DFT results

With HISS, we obtain for KAsF4 [C2, No. 5] ((001) biaxial strain, ε = +1.5%) a calculated direct gap E_g,dir of 7.139 eV.
Calculations on Y2O2BrI [P4mm, No. 99] (shear strain of +4.5% between the [110] and [001] directions) with N12-SX yield a calculated direct gap E_g,dir of 4.860 eV.
Calculations on rhombohedral KNbO3 with DSH yield a calculated direct gap E_g,dir of 5.658 eV.
Calculations on ZnAl2SnN4 [I-4, No. 82] with HSE06 hybrid DFT yield a calculated direct gap E_g,dir of 3.038 eV.
Calculations on InGa2Al3As4Sb2 [Cm, No. 8] (uniaxially strained by +3% along [100]) with TASK yield a calculated direct gap E_g,dir of 0.953 eV.
Calculations on Cu2Ga2Se3Te [C2, No. 5] (shear strain of +2.4% between the [100] and [010] directions) with DFT (PBEsol) (remark: doubtful: the gap is so narrow that the bands may be crossed or inverted) yield a calculated direct gap E_g,dir of 0.118 eV.
Calculations on In7P5As2 [R3m, No. 160] with HSE03 yield a calculated direct gap E_g,dir of 0.716 eV.
Calculations on MgIn2SnN4 [I-42m, No. 121] with evGW0@r²SCAN yield a calculated direct gap E_g,dir of 1.119 eV.
Calculations on In3AlTe6 [Cm] with r²SCAN+D3(BJ) yield a calculated direct gap E_g,dir of 0.442 eV.
Calculations on wurtz-stannite Cu2CdSiS4 (uniaxially strained by -1.5% along [010]) with r2SCAN meta-GGA yield a calculated direct gap E_g,dir of 1.420 eV. Measurements on unstrained Cu2CdSiS4 (orthorhombic, Pmn21) find a band gap of 2.45 eV.
Calculations on Na2Li2ZrO4 [C2/m, No. 12] with HSE06 hybrid DFT yield a calculated direct gap E_g,dir of 5.066 eV.
Calculations on NaLiCdTiO4 [I-4, No. 82] ((001) biaxial strain, ε = +1.5%) with M08-SO yield a calculated direct gap E_g,dir of 7.796 eV.
With HSE06 hybrid DFT, we obtain for Al2CO [R-3m, No. 166] (pressure: 12 GPa) a calculated direct gap E_g,dir of 2.008 eV.
With r²SCANh, we obtain for Sn2HfO4 [P4_2/mbc, No. 135] a calculated direct gap E_g,dir of 2.766 eV.
With evGW@r²SCAN, we obtain for Li2NaTaS4 [P-42m] (+4.5% biaxial strain in the (001) plane) a calculated direct gap E_g,dir of 6.852 eV.
With HSE06 hybrid DFT, we obtain for Rb4BeAs2 [R-3m, No. 166] a calculated direct gap E_g,dir of 1.490 eV.